PtAu2 in C2/m, no. 12, +2.4% uniaxial strain along [100] by HSEsol => calculated E_gap 0.00 eV